Calculations on H interstitial in amorphous In-Sn-Zn-O (In:Sn:Zn = 4:1:1) (avg. over sites) with HSE06 (relaxed in HSE06) (remark: a learned potential made the glass; not checked against measurements; some of its traps are shallow in r2SCAN, and may ionise in a larger cell) yield a total energy of the O–H configuration with two electrons trapped nearby minus that of the hydride, both at charge -1 of -0.56 eV.